Crystal; Space group; Case; Theory; Remark; top zone-centre optical mode [cm-1]
Ag₂Cu₂TiTe₄; I4̄2m; +0.75% biaxial strain in the (001) plane; PET-MAD-S 1.6 (machine-learned potential); without LO-TO splitting; 265
BiAlO₃; R3̄; -; r²SCAN+D3(BJ); without LO-TO splitting; 746
VReS₃Te; P3m1; -; rVV10; without LO-TO splitting; 387
GaAlS3; Cc; -; r²SCAN+D3(BJ)-ATM; without LO-TO splitting; 506